Simulation summary

orthorhombic VPd<sub>5</sub> (Cmmm)
functional: r2SCAN
shear modulus: 65 GPa
Young's modulus: 175 GPa